Calculated properties

At the ωB97X-D3(BJ) level, gaseous NbCl4(OSiMe3)⁺ (doublet, cation of: tetrachloro(trimethylsiloxo)niobium) shows a minimum Nb–Cl distance between central atom and ligand of 2.232 Å, a longest center-to-ligand Nb–Cl distance of 2.422 Å, a r(Nb-O) of 1.744 Å, a smallest Cl–Nb–Cl bond angle of 63 degrees, a largest chlorine–niobium–chlorine bond angle of 144 degrees and a narrowest Cl–Nb–O angle of 105 degrees.